First-principles data

## MgF (space group P4/nmm)
r²SCAN results
magnetic moment: 0.00 μB/atom